DFT results

We ran r2SCAN+rVV10 on tetragonal NiAuZn (P4/nmm) and found that its formation energy from the elements is -0.13 eV/atom. When Nb4WCN4 (C2) is calculated with DFT (r2SCAN), the formation energy from the elements is -1.05 eV/atom. We ran DFT (r2SCAN) on SrSiO3 (C2/c) and found that its calculated minimum direct energy gap is 5.19 eV. We ran DFT (r2SCAN) on orthorhombic CaAuTlIn (Pmma) and found that its shear modulus μ is 22 GPa and its Young's modulus E is 57 GPa. When triclinic La8ScTi3Ru4O24 (P-1) is calculated with DFT (r2SCAN), the crystallographic density D_x is 6.94 g cm⁻³, the decomposition energy (negative if stable) is 62 meV per atom, the cohesive energy per atom is 6.64 eV/atom and the D(E_F) is 0.13 per eV per atom. When Sc6RuTe2 (P-62m) is calculated with r2SCAN+rVV10, the crystallographic density D_x is 5.29 g cm⁻³, the decomposition energy (negative if stable) is -9 meV per atom, the cohesive energy per atom is 4.91 eV/atom and the D(E_F) is 0.95 per eV per atom. When tetragonal Li2MgHfO4 (P-4m2) is calculated with r2SCAN, harmonic, the lowest Γ-point optical phonon frequency (r2SCAN, negative if imaginary) is 87 cm^-1, the highest Γ-point phonon frequency without LO-TO splitting (r2SCAN) is 694 cm^-1, the softest cell-doubling zone-boundary phonon in r2SCAN (imaginary frequencies given as negative) is 61 cm^-1, the r2SCAN most negative phonon frequency (0 if no imaginary modes) is 0 cm^-1, the highest phonon frequency calculated with r2SCAN is 804 cm^-1 and the mean vibrational frequency from the r²SCAN functional is 365 cm^-1. When KLiO (P4/nmm) is calculated with DFT (r2SCAN), the magnetization M is 0.00 μB per atom.